Simulation summary

Calculations on a Ga atom (bonded to 4 O; 3.31 Å from the defect) at an O vacancy holding two H (charge 0; as two H on metals; the missing O was bonded to 4 In; nearest metals In at 2.1 Å, In at 2.2 Å, In at 2.4 Å, In at 2.6 Å and In at 3.8 Å) in amorphous indium gallium zinc oxide with an atomic ratio of In:Ga:Zn = 3:1:1 with DFT-r2SCAN (remark: not checked against measurements; a learned potential made the glass; the structure isn't a minimum in HSE06; with the core hole its sign may differ) yield an initial-state gallium 1s core-electron binding energy minus its mean value in the film without defects of -0.01 eV and an initial-state chemical shift of the Ga 1s XPS binding energy from the same atom's defect-free value of 0.03 eV.
With rev-vdW-DF2 on r2SCAN+rVV10 geometries, we obtain for one Cd atom on free-standing graphene with a divacancy whose 4 rim atoms are replaced by N and O in turn (remark: not checked against measurements) a cross-layer diffusion barrier starting at the landing site of 1.33 eV.
With transition-state theory with Eckart tunneling on r2SCAN-D4//ωB97X-D3(BJ), we obtain for the gas-phase protolysis Pt(CH3)(cod)F + HF → Pt(cod)F2 + CH4 (cod: 1,5-cyclooctadiene) (remark: the same calculation in ωB97M-V missed its lab check on rates) a log10 k_HPL at 100 °C (k in cm³/molecule/s) of -27.6, a log10 k_HPL at 200 °C (k in cm³/molecule/s) of -24.7, a log10 k_HPL at 300 °C (k in cm³/molecule/s) of -22.8 and a log10 k_HPL at 400 °C (k in cm³/molecule/s) of -21.4.
Calculations on a Hf monomer on Al(111) with r2SCAN+rVV10 (remark: this method missed its lab check on barriers) yield an activation energy for adatom hopping along the easiest direction of 0.111 eV.